Ga7N5P2 (space group I-4m2), +2% uniaxial strain along [001] by r2SCAN => density of states within about 0.4 eV of the Fermi level 0.064 states/eV per atom, energy relative to the unstrained cell 2.223 meV/atom, uniaxial stress, positive in tension 2.765 GPa
tetragonal Mn5Te4 (space group I4/m, #87), opposite spins on successive (001) layers by r2SCAN => density of states within about 0.4 eV of the Fermi level 0.438 states/eV per atom, largest spin moment on one atom 4.180 μB, energy relative to the ferromagnetic start -62.81 meV per Mn atom
orthorhombic TiNbRh6Pb4 (space group Cmmm, #65) by vdW-DF3-opt2 => density of states within about 0.4 eV of the Fermi level 0.769 states/eV per atom
orthorhombic WNi2Si3 (space group Pmc2_1, #26), +1.5% (100) biaxial strain, out-of-plane dimension fixed by optB88-vdW => density of states within about 0.4 eV of the Fermi level 0.275 states/eV per atom